DFT results

Task: estimate the r²SCAN result for Pd3Sn2Se2 (space group R-3m).
Answer: maximum ρλ over the transport axes 30.3 ×10⁻¹⁶ Ω m²

Q: What does r²SCAN give for PdAsS (space group Pmn21)?
A: The absorptive part of the interband relative permittivity at 3 eV is 14 and the absorptive part of the interband relative permittivity at 5 eV is 5.9.